Calculated properties

* Ti6SnPb (Amm2): DFT-HSE06 atomic volume 17.9 Å^3/atom
* B2NP (I-42d, tetragonal): DFT-r2SCAN atomic volume 8.6 Å^3/atom